DFT results

formula	case	theory	remark	result
a-InGaO (In:Ga = 2:1)	In atom (bonded to 5 O at 2.12 to 2.21 Å), quenched structure 6, no defects	LAK on r2SCAN geometries	such values missed their lab check, which had only other elements; a learned potential made the glass	C_Q (e²qQ/h) of ¹¹⁵In 366 MHz
a-InZnO (In:Zn = 5:1)	In atom (bonded to 5 O; 2.68 Å from the defect) at interstitial H (charge -1; as a hydroxyl; nearest metals Zn at 2.5 Å, In at 2.7 Å, In at 2.9 Å, In at 2.9 Å and In at 3.1 Å)	r²SCAN	such values missed their lab check, which had only other elements; a learned potential made the glass; it may ionize in a larger cell; metals trap two of the electrons, and in HSE06 such forms are almost never as stable as charge +1; includes a lasting rearrangement of the glass	C_Q (e²qQ/h) of ¹¹⁵In 320 MHz; quadrupolar asymmetry 0.30
amorphous In-Ga-Zn-O (In:Ga:Zn = 4:1:1)	In atom (with a share of the trapped electrons; neighbours O at 2.05, 2.09, 2.41 and 2.50 Å; nearest metal In at 2.86 Å; 4.44 Å from the defect) at interstitial H (charge -1; as a hydroxyl; nearest metals Zn at 2.4 Å, In at 2.6 Å, In at 2.7 Å, In at 3.0 Å and In at 3.3 Å)	r²SCAN	such values missed their lab check, which had only other elements; a learned potential made the glass; metals trap two of the electrons, and in HSE06 such forms are almost never as stable as charge +1; includes a lasting rearrangement of the glass; the sign means little, as η is near 1	C_Q (e²qQ/h) of ¹¹⁵In 385 MHz; quadrupolar asymmetry 0.99
amorphous In-Ga-Zn oxide (In:Ga:Zn = 2:1:2)	In atom (bonded to 5 O; 3.28 Å from the defect) at an O vacancy (charge +2; the missing O was bonded to 2 In, 1 Ga and 1 Zn; nearest metals Ga at 1.6 Å, Zn at 1.9 Å, In at 2.5 Å, In at 2.7 Å and In at 3.3 Å)	r²SCAN	such values missed their lab check, which had only other elements; a learned potential made the glass; includes a lasting rearrangement of the glass	C_Q (e²qQ/h) of ¹¹⁵In 106 MHz; quadrupolar asymmetry 0.72
amorphous In-Ga-Zn-O (In:Ga:Zn = 5:1:6)	In atom (bonded to 6 O at 2.09 to 2.52 Å), quenched structure 6, no defects	LAK on r2SCAN geometries	such values missed their lab check, which had only other elements; a learned potential made the glass	C_Q (e²qQ/h) of ¹¹⁵In 239 MHz
a-InGaO (In:Ga = 1:2)	In atom (bonded to 6 O at 2.08 to 2.33 Å), quenched structure 3, no defects	LAK on r2SCAN geometries	such values missed their lab check, which had only other elements; a learned potential made the glass; the sign means little, as η is near 1	C_Q (e²qQ/h) of ¹¹⁵In 245 MHz
amorphous In-Zn oxide (In:Zn = 1:2)	In atom (bonded to 4 O at 2.05 to 2.23 Å), defect-free, quenched sample 5	r2SCAN with semicore states	such values missed their lab check, which had only other elements; a learned potential made the glass	C_Q (e²qQ/h) of ¹¹⁵In 270 MHz
amorphous In-Ga-Zn-O (In:Ga:Zn = 2:3:1)	In atom (bonded to 5 O; to 6 O without the defect; 2.83 Å from the defect) at an O vacancy with one H 3.4 Å away (charge -1; as H on metal; the missing O was bonded to 2 In, 1 Ga and 1 Zn; the metals nearest to the vacant site are In at 1.5 Å, In at 1.8 Å, In at 2.6 Å, In at 2.8 Å and Ga at 3.4 Å)	LAK on r2SCAN geometries	such values missed their lab check, which had only other elements; a learned potential made the glass; metals trap two of the electrons, and in HSE06 such forms are almost never as stable as charge +1	C_Q (e²qQ/h) of ¹¹⁵In -219 MHz
a-InGaO (In:Ga = 1:1)	In atom (bonded to 7 O; to 6 O without the defect; 3.60 Å from the defect) at interstitial H (charge -1; as a hydroxyl; nearest metals In at 2.4 Å, Ga at 2.6 Å, In at 2.8 Å, Ga at 3.1 Å and Ga at 3.3 Å)	r²SCAN	such values missed their lab check, which had only other elements; a learned potential made the glass; metals trap two of the electrons, and in HSE06 such forms are almost never as stable as charge +1	C_Q (e²qQ/h) of ¹¹⁵In 197 MHz; quadrupolar asymmetry 0.34
amorphous In-Ga-Zn-O (In:Ga:Zn = 10:1:1)	In atom (bonded to 5 O; 2.70 Å from the defect) at an O vacancy (charge +2; the missing O was bonded to 4 In; nearest metals In at 2.1 Å, In at 2.2 Å, In at 2.5 Å, In at 2.7 Å and In at 3.0 Å)	HSE06 on r2SCAN geometries	such values missed their lab check, which had only other elements; a learned potential made the glass; includes a lasting rearrangement of the glass	C_Q (e²qQ/h) of ¹¹⁵In 165 MHz
amorphous InGaZnO4 quenched at 3 K/ps	In atom (bonded to 5 O; 3.95 Å from the defect) at an O vacancy (charge +2; the missing O was bonded to 2 In, 1 Ga and 1 Zn; nearest metals Zn at 2.3 Å, Ga at 2.3 Å, In at 2.4 Å, In at 2.4 Å and Zn at 3.7 Å)	LAK on r2SCAN geometries	such values missed their lab check, which had only other elements; a learned potential made the glass; the sign means little, as η is near 1	C_Q (e²qQ/h) of ¹¹⁵In 205 MHz
amorphous In-Ga-Zn-O (In:Ga:Zn = 3:2:1)	In atom (bonded to 6 O at 2.03 to 2.54 Å), quenched structure 7, no defects	LAK on r2SCAN geometries	such values missed their lab check, which had only other elements; a learned potential made the glass; the sign means little, as η is near 1	C_Q (e²qQ/h) of ¹¹⁵In 177 MHz
a-InZnO (In:Zn = 2:1)	In atom (bonded to 4 O at 2.05 to 2.12 Å), quenched structure 8, no defects	r2SCAN with semicore states	such values missed their lab check, which had only other elements; a learned potential made the glass	C_Q (e²qQ/h) of ¹¹⁵In 244 MHz
amorphous In-Ga-Zn oxide (In:Ga:Zn = 5:1:3)	In atom (bonded to 5 O at 2.05 to 2.25 Å), defect-free, quenched sample 5	r2SCAN with semicore states	such values missed their lab check, which had only other elements; a learned potential made the glass	C_Q (e²qQ/h) of ¹¹⁵In 275 MHz
In2O3 in the amorphous phase	In atom (bonded to 4 O at 2.06 to 2.14 Å), quenched structure 6, no defects	LAK on r2SCAN geometries	such values missed their lab check, which had only other elements; a learned potential made the glass	C_Q (e²qQ/h) of ¹¹⁵In 232 MHz
amorphous In-Ga-Zn-O (In:Ga:Zn = 3:1:1)	In atom (bonded to 5 O at 2.12 to 2.22 Å), quenched structure 5, no defects	LAK on r2SCAN geometries	such values missed their lab check, which had only other elements; a learned potential made the glass	C_Q (e²qQ/h) of ¹¹⁵In -194 MHz
a-InGaO (In:Ga = 3:1)	In atom (bonded to 6 O at 2.10 to 2.22 Å), quenched structure 8, no defects	LAK on r2SCAN geometries	such values missed their lab check, which had only other elements; a learned potential made the glass	C_Q (e²qQ/h) of ¹¹⁵In 132 MHz
a-InZnO (In:Zn = 1:3)	In atom (bonded to 5 O; 2.99 Å from the defect) at interstitial H (charge -1; as a hydroxyl; nearest metals Zn at 2.4 Å, Zn at 2.9 Å, In at 2.9 Å, Zn at 2.9 Å and In at 3.0 Å)	HSE06 on r2SCAN geometries	such values missed their lab check, which had only other elements; a learned potential made the glass; it may ionize in a larger cell; metals trap two of the electrons, and in HSE06 such forms are almost never as stable as charge +1; includes a lasting rearrangement of the glass	C_Q (e²qQ/h) of ¹¹⁵In -194 MHz
a-InGaO (In:Ga = 1:5)	In atom (bonded to 5 O at 2.07 to 2.16 Å), quenched structure 8, no defects	LAK on r2SCAN geometries	such values missed their lab check, which had only other elements; a learned potential made the glass	C_Q (e²qQ/h) of ¹¹⁵In 201 MHz
amorphous In-Ga-Zn-O (In:Ga:Zn = 2:1:1)	In atom (bonded to 5 O and 1 H; to 5 O without the defect; 1.98 Å from the defect) at an O vacancy holding one H (charge -1; as H on metal; the missing O was bonded to 1 In, 1 Ga and 1 Zn; nearest metals Ga at 1.5 Å, In at 1.8 Å, Zn at 2.1 Å, In at 3.6 Å and In at 3.6 Å)	LAK on r2SCAN geometries	such values missed their lab check, which had only other elements; a learned potential made the glass; it may ionize in a larger cell; metals trap two of the electrons, and in HSE06 such forms are almost never as stable as charge +1	C_Q (e²qQ/h) of ¹¹⁵In 211 MHz